DFT results

According to transition-state theory on r2SCAN+rVV10, the reaction MoO2Cl2 → MoO2Cl* + Cl* at a full inhibitor layer of iodoethane (bound by EtI → C2H5* + I*; 1.7 per nm²), less one molecule per cell, on bare TiN(100) (1.78 nm² cell, gas at 10 Pa) (remark: not checked against measurements; an unconfirmed saddle; its electronic state is in doubt; the product can fall back, so it assumes a further step that takes 1 s; with estimated vibrations) has a log10 of the net rate per site in s⁻¹, ignoring competing reactions (250 °C) of -9.1, a log10 of the net rate per site in s⁻¹, ignoring competing reactions (400 °C) of -6.9 and a log10 of the net rate per site in s⁻¹, ignoring competing reactions (550 °C) of -5.4.

According to transition-state theory on rev-vdW-DF2//r2SCAN+rVV10, the reaction [C6H5S]* + HfCl4 → Cl* + [C6H5S]HfCl3 at a full inhibitor layer of benzenethiol (bound by PhSH → C6H5S* + ½ H2; 5.4 per nm²) on bare Cu(111) (1.48 nm² cell, gas at 10 Pa) (remark: not checked against measurements; from a constrained structure, not a true saddle; the top may be a constrained point on the way into the layer; with estimated vibrations) has a log10 of the net rate per site in s⁻¹, ignoring competing reactions (150 °C) of -11.9, a log10 of the net rate per site in s⁻¹, ignoring competing reactions (250 °C) of -9.6 and a log10 of the net rate per site in s⁻¹, ignoring competing reactions (350 °C) of -8.0.

According to transition-state theory on optB88-vdW//r2SCAN+rVV10, the reaction [C4H9S]* + SiH(NMe2)3 → NMe2* + [C4H9S]SiH(NMe2)2 (SiH(NMe2)3 = tris(dimethylamino)silane) at a full inhibitor layer of butanethiol (bound by BuSH → C4H9S* + ½ H2; 5.7 per nm²) on bare Ru(0001) (1.57 nm² cell, gas at 10 Pa) (remark: not checked against measurements; from a constrained structure, not a true saddle; the final products' energy is unknown; with estimated vibrations) has a log10 of the net rate per site in s⁻¹, ignoring competing reactions (150 °C) of -74.3, a log10 of the net rate per site in s⁻¹, ignoring competing reactions (250 °C) of -60.9 and a log10 of the net rate per site in s⁻¹, ignoring competing reactions (350 °C) of -51.7.

According to transition-state theory on rev-vdW-DF2//r2SCAN+rVV10, the reaction C3H7O* + H2 → iPrOH + H* at a full inhibitor layer of isopropanol (bound by iPrOH → C3H7O* + ½ H2; 4.0 per nm²) on clean (110) surface of tungsten (1.48 nm² periodic slab, gas held at 10 Pa) (remark: r2SCAN+rVV10 missed its lab check on layers' densities and losses; a barrierless path may exist; a higher saddle may lie on the way; the loss may only thin the layer) has a log10 of the net rate per site in s⁻¹, ignoring competing reactions (150 °C) of -6.5, a log10 of the net rate per site in s⁻¹, ignoring competing reactions (250 °C) of -2.7, a log10 of the net rate per site in s⁻¹, ignoring competing reactions (350 °C) of -0.6 and a log10 of the net rate per site in s⁻¹, ignoring competing reactions (450 °C) of 0.0.

At the transition-state theory on HSE06-D3(BJ)//r2SCAN+rVV10 level, the reaction Ru(acac)3 → Ru(acac)2* + acac* (Ru(acac)3 = tris(acetylacetonato)ruthenium) on a-HfO2 with a surface OH coverage of 6.7 per nm² (2.39 nm² periodic slab, gas held at 10 Pa) (remark: r2SCAN+rVV10 missed its lab check on sticking probabilities; a higher saddle may lie on the way; a lower path may exist; one patch of a glass that a learned potential made; the product can fall back, so it assumes a further step that takes 1 s; the saddle covers only part of the step; with estimated vibrations) shows a log10 of the net rate per site in s⁻¹, ignoring competing reactions (150 °C) of -10.5, a log10 of the net rate per site in s⁻¹, ignoring competing reactions (250 °C) of -8.2, a log10 of the net rate per site in s⁻¹, ignoring competing reactions (350 °C) of -9.4 and a log10 of the net rate per site in s⁻¹, ignoring competing reactions (450 °C) of -10.5.

According to transition-state theory on HSE06-D3(BJ)//r2SCAN+rVV10, the reaction Cl* + HfCp(NMe2)3 → NMe2* + Hf(C5H5)Cl(NMe2)2 (HfCp(NMe2)3 = (cyclopentadienyl)tris(dimethylamido)hafnium) on α-cristobalite SiO2(101) with 4.9 Cl per nm² (1.63 nm² cell, gas at 10 Pa) (remark: r2SCAN+rVV10 missed its lab check on sticking probabilities; a lower path may exist) has a log10 of the net rate per site in s⁻¹, ignoring competing reactions (150 °C) of -7.9, a log10 of the net rate per site in s⁻¹, ignoring competing reactions (250 °C) of -7.1, a log10 of the net rate per site in s⁻¹, ignoring competing reactions (350 °C) of -6.6 and a log10 of the net rate per site in s⁻¹, ignoring competing reactions (450 °C) of -6.2.